Calculated properties

- trigonal Bi₄Sb₂S₃ (P-3m1), +2.25% biaxial strain in the (0001) plane: HSE06+D3 volume 29.1 Å³ per atom